Calculated properties

1. Al7P2Sb5 (R3m), on the lattice of Ga7P2Sb5: r²SCAN mean nearest-neighbour distance 2.527 angstrom, average Al-site bond length (4 nearest neighbors) 2.579 angstrom
2. Na2CdI4 (Cmmm): r²SCAN (remark: without LO-TO splitting) ω_max(Γ) 167 cm⁻¹